clean Mo(110) surface, reaction C4H10N* + H2 → BuNH2 + H* at a full inhibitor layer of butylamine (bound by BuNH2 → C4H10N* + ½ H2; 5.9 per nm²), supercell area 1.54 nm², p_gas = 10 Pa / transition-state theory on optB88-vdW//r2SCAN+rVV10 (remark: r2SCAN+rVV10 missed its lab check on layers' densities and losses; a barrierless path may exist; a higher saddle may lie on the way) / log10 of the reverse rate constant in s⁻¹ (250 °C) 8.3 / log10 of the reaction probability per collision (250 °C) -8.4
amorphous MoO3 with 4.1 OH/nm² (model of the native oxide on Mo), reaction Ru(EtCp)2 → C14H17Ru* + H* (by C-H scission; Ru(EtCp)2 = bis(ethylcyclopentadienyl)ruthenium) at a full inhibitor layer of bis(dimethylamino)dimethylsilane (bound by SiMe2(NMe2)2 + H* → SiC4H12N* + C2H7N; 2.0 per nm²), less one molecule per cell,, supercell area 1.46 nm², p_gas = 10 Pa / transition-state theory on rev-vdW-DF2//r2SCAN+rVV10 (remark: not checked against measurements; from a constrained structure, not a true saddle; one patch of a glass that a learned potential made; with estimated vibrations) / log10 of the reverse rate constant in s⁻¹ (250 °C) 6.2